{"compound": "Cs6TaNbS8 (cesium tantalum niobium sulfide)", "space_group": "P-43m, cubic", "method": "HLE17", "effective mass of electrons [m_e]": 1.78}
{"compound": "H2LaO4Yb", "space_group": "Pm, monoclinic", "system": "ε_biax = -1.6% in the (100) plane", "method": "r2SCAN", "energy at which optical absorption first reaches 10 per micrometre [eV]": 5.465, "reflectivity R(λ = 589 nm) [%]": 10.26, "real part of the complex refractive index at 589 nm": 1.943, "extinction coefficient κ (λ = 589 nm)": 0.000, "real part of the complex refractive index at 193 nm": 2.502, "extinction coefficient κ (λ = 193 nm)": 0.590}
{"compound": "CrPt5", "space_group": "Pm", "system": "+2.4% uniaxial strain along [010], other dimensions held", "method": "PBEsol", "density of states within about 0.4 eV of the Fermi energy [states/eV per atom]": 1.262, "maximum local spin moment [Bohr magnetons]": 2.574, "energy difference ΔE with respect to the unstrained lattice [meV per atom]": 9.544, "σ_uniaxial (tensile > 0) [GPa]": 8.254}
{"compound": "TaWMo2Co12 intermetallic", "space_group": "P-6m2, hexagonal", "system": "ε_biax = +2% in the (0001) plane, all other strains zero", "method": "r2SCAN", "density of states within about 0.4 eV of the Fermi energy [states/eV per atom]": 0.701, "spin polarisation in the vicinity of the Fermi level [%]": -7.22, "maximum local spin moment [Bohr magnetons]": 0.805, "energy difference ΔE with respect to the unstrained lattice [meV per atom]": 17.27, "average in-plane stress (tensile positive) [GPa]": 11.67}
{"compound": "Co2Pt5Ni5 intermetallic", "space_group": "C2/m, monoclinic", "method": "SevenNet-0 (machine-learned potential)", "bulk modulus B [GPa]": 227}
{"compound": "C2H5N7O4", "space_group": "P2_1/c, monoclinic", "system": "at a pressure of 0.5 GPa", "method": "CHGNet 0.3.0+D3(BJ) (machine-learned potential)", "remark": "doubtful: it relaxed to a cell whose proportions differ from the given one's by over 8%", "lowest zone-centre optic mode frequency (negative when imaginary) [cm-1]": 39.31}
{"compound": "Hf2V3Co intermetallic", "space_group": "R-3m, rhombohedral", "system": "at a pressure of 15 GPa", "method": "r2SCAN", "V/N [Å3/atom]": 14.3}
{"compound": "CdZn2O3", "space_group": "I-4m2", "system": "on the lattice of MgZn2O3", "method": "PBEsol", "theoretical electronic band gap [eV]": 0.15}